Calculated properties

Compound, System, Method, Remark, Result
gaseous Bi(NMe2)2, name: bis(dimethylamido)bismuth, ωB97M-V//ωB97X-D3(BJ), -, proportion of Bi 6p character in the vertically ionised molecular orbital 75 %; proportion of N 2p character in the vertically ionised molecular orbital 18 %; rms radius of the orbital vacated by ionization without geometry relaxation 2.0 Å
gaseous Bi(NMe2), name: (dimethylamido)bismuth, ωB97M-V//ωB97X-D3(BJ), a ground state's spin is unsure; spin-contaminated, proportion of Bi 6p character in the vertically ionised molecular orbital 56 %; proportion of N 2p character in the vertically ionised molecular orbital 35 %; proportion of H 1s character in the vertically ionised molecular orbital 7 %; rms radius of the orbital vacated by ionization without geometry relaxation 2.0 Å